Computed values

Within PET-OMAD-S (machine-learned potential), the (11-20) surface of Ti2CAs (space group R-3m) (9.5 Å film) is found to have a surface formation energy of 2.22 J/m². Within r2SCAN+rVV10, tetragonal Na2SrCoO4(100) surface (space group I-4) (slab thickness = 11.4 Å) is found to have a magnetic moment of 0.38 μ_B/atom.